First-principles data

SnCs2GeBr6 (Cm)
functional: r2SCAN+rVV10
volume: 37 Å³/atom

IrNaO3 (Cmcm), wavelength: 633, thickness: 10
functional: PBEsol, for the best-conducting or the mean polarisation
energy of the lowest plasmon for the best-conducting or the mean polarisation: 1.75 eV

CuCaSbAs (P4/nmm)
functional: r2SCAN+rVV10
width of the hyperbolic range of photon energy: 0.69 eV
chroma C*: 29
lightness L*: 76
redness a*: 1
yellowness b*: 29
least plasma energy over polarisations: 2.17 eV

MnRhIrSi (R-3m)
functional: DFT-PBE
largest atomic moment: 3.59 μB
magnetisation: 1.03 T
size of the spin polarisation at Fermi level: 5 %
lead of parallel spins over the best other order: 12 meV per magnetic atom